Within r²SCAN, an In atom (neighbours O at 2.05, 2.08, 2.19, 2.19 and 2.20 Å; nearest metal Zn at 3.03 Å; 4.69 Å from the defect) at an O vacancy (charge +1; the missing O was bonded to 2 Ga and 1 Zn; nearest metals Ga at 1.8 Å, Zn at 2.1 Å, Ga at 2.5 Å, In at 3.4 Å and In at 3.7 Å) in amorphous InGaZnO4 of low density (5.24 g/cm³) (remark: a learned potential made the glass; this form is never the stable one in HSE06) is found to have a net s spin on the atom (in its PAW sphere) of 0.001 electrons, a net p spin on the atom (in its PAW sphere) of 0.000 electrons and a net d spin on the atom (in its PAW sphere) of 0.001 electrons.